{"formula": "LuSi2TaO8", "sg": "I-4m2, tetragonal", "xc": "DFT (r2SCAN)", "min. optical phonon freq. at Γ (imag. as negative) [cm⁻¹]": 129.8, "directionally averaged lattice thermal conductivity κ_L at 300 K [W/(m K)]": 15.96, "lattice thermal conductivity perpendicular to the c axis at 300 K [W/(m K)]": 15.45, "κ_L,c(300 K) [W/(m K)]": 16.97, "lattice thermal conductivity (κ_xx + κ_yy + κ_zz)/3 at 300 K with one isotope per element [W/(m K)]": 15.98}
{"formula": "GaSbO4", "sg": "P2_1/c, monoclinic", "xc": "DFT (r2SCAN)", "min. optical phonon freq. at Γ (imag. as negative) [cm⁻¹]": 131.1, "average ε_∞": 4.074, "direction-averaged n(0)": 2.018}
{"formula": "Cd2Zn3S2Se3", "sg": "Imm2, orthorhombic", "case": "biaxial ε_∥ = +1.5%, (001) plane", "xc": "DFT-PBEsol", "min. optical phonon freq. at Γ (imag. as negative) [cm⁻¹]": 36.06}
{"formula": "LiRbNa2S2", "sg": "P4mm", "xc": "DFT-PBEsol", "min. optical phonon freq. at Γ (imag. as negative) [cm⁻¹]": -103.2, "average ε_∞": 3.902, "direction-averaged n(0)": 1.975, "signed birefringence (n_ε − n_ω)": -0.061}
{"formula": "Cu3S2", "sg": "R32, rhombohedral", "xc": "MACE-MPA-0 (machine-learned potential)", "min. optical phonon freq. at Γ (imag. as negative) [cm⁻¹]": 97.66}
{"formula": "Ge5Si3C2", "sg": "R3m", "xc": "DFT (r2SCAN)", "min. optical phonon freq. at Γ (imag. as negative) [cm⁻¹]": 59.79}
{"formula": "MoPt3", "sg": "R-3m, rhombohedral", "xc": "DFT-PBEsol", "min. optical phonon freq. at Γ (imag. as negative) [cm⁻¹]": 53.68}
{"formula": "HfTiSi", "sg": "P4/nmm, tetragonal", "case": "+2.4% [110] uniaxial strain, lateral dimensions fixed", "xc": "DFT-PBEsol", "min. optical phonon freq. at Γ (imag. as negative) [cm⁻¹]": 101.1}